gaseous BiI3 in the saturated vapor over solid BiI3, structure: layered, space group: R$\bar{3}$, formula units per primitive cell: 2
functional: PBE0-D4//rev-vdW-DF2
remark: the same calculation in rev-vdW-DF2 missed its lab check on differences between like compounds; melting and decomposition are ignored
amount fraction at the temperature at which the equilibrium vapour pressure is 1 Torr: 1

gaseous In2(C7H10F6NO2)2(Me)4 in the saturated vapor over solid In2(C7H10F6NO2)2(Me)4 (C7H10F6NO2 has SMILES COCCNCC([O-])(C(F)(F)F)C(F)(F)F), 2 formula units per primitive cell of the P21/c molecular crystal
functional: r2SCAN-D4//rev-vdW-DF2
remark: the same calculation in rev-vdW-DF2 missed its lab check on differences between like compounds; melting and decomposition are ignored; this method overstates metal-organics' vapor pressures, on average over tenfold
amount fraction at the temperature at which the equilibrium vapour pressure is 1 Torr: 0.046